DFT results

crystal; space group; functional; result
cubic NiOsSi; F-43m, cubic; r2SCAN; "crystal density 11.33 g cm⁻³; energy above the lowest-energy combination of other phases 205 meV atom⁻¹; cohesive energy 6.00 eV per atom; density of states at the Fermi energy 0.62 per eV per atom"
monoclinic ZnMn4Fe2O7; C2, monoclinic; r2SCAN+U; E_f -1.75 eV per atom